When the removal of one surface atom as SiF(g) on Si0.5Ge0.5(100), with OH on each dimer's Si and H on its Ge, on alternate sides of the row, after replacing 3.3 OH per nm² by F (surface unit cell of 1.23 nm²) is calculated with rev-vdW-DF2//r²SCAN+rVV10 (remark: not checked against measurements; an upper bound; one random arrangement of the alloy), the removal energy of the most easily removed site found, with surface species providing any ligands is 5.03 eV. When the removal of one surface atom as Pt(g) on initially unpassivated platinum (111) surface with bromine adsorbed to an areal density of 3.7 atoms/nm² (surface unit cell of 0.80 nm²) is calculated with rev-vdW-DF2//r²SCAN+rVV10 (remark: not checked against measurements; an upper bound), the removal energy of the most easily removed site found, with surface species providing any ligands is 6.20 eV.